Simulation summary

1. NpO(SO4) in C2/c: DFT (r2SCAN) formation energy -2.37 eV per atom
2. Co<sub>2</sub>BiF<sub>9</sub> in #5: r2SCAN+U formation energy -2.25 eV per atom
3. ZnCuBaP<sub>2</sub> in #12: DFT (r2SCAN) formation energy -0.66 eV per atom
4. WO<sub>3</sub> (tungsten trioxide) in #185: DFT (r2SCAN) formation energy -2.30 eV per atom; vs experimental value: WO3 (P21/c): formation enthalpy -201.45 kcal/mol (298 K, yellow form)
5. KAlSiS4 in I-4: r2SCAN+rVV10 formation energy -1.14 eV per atom
6. Ag<sub>5</sub>RhMg<sub>6</sub> in #71: DFT (r2SCAN) formation energy -0.26 eV per atom
7. MgTeCl<sub>6</sub> in #12: r2SCAN+rVV10 formation energy -1.26 eV per atom
8. VSe2Br2 in P-1: r2SCAN+rVV10 formation energy -0.72 eV per atom
9. Bi<sub>2</sub>TlRbCs<sub>2</sub> in #72: r2SCAN+rVV10 formation energy -0.45 eV per atom
10. Zn<sub>4</sub>Pd<sub>13</sub>La<sub>6</sub> in #229: DFT (r2SCAN) formation energy -0.83 eV per atom
11. Pd<sub>2</sub>Ir<sub>2</sub>La<sub>3</sub>Si<sub>4</sub> in #71: DFT (r2SCAN) formation energy -1.07 eV per atom
12. GaScCa<sub>2</sub>Te<sub>5</sub> in #36: r2SCAN+rVV10 formation energy -1.31 eV per atom